Computed values

DFT (LDA) run on Na2O (space group P63mc) finished: calculated band gap = 1.66 eV
rev-vdW-DF2 run on ordered Sn0.5Si0.5C (space group R3m), on the lattice of GeSiC2 finished: calculated band gap = 0.00 eV
DFT (PBEsol) run on BaMgAg2Al (space group I-4m2) finished: volume = 24.1 Å³ per atom
SevenNet-l3i5 (machine-learned potential) run on Nb3VO8 (space group Pmmm), -1.6% uniaxial strain along [100] finished: volume = 12.0 Å³ per atom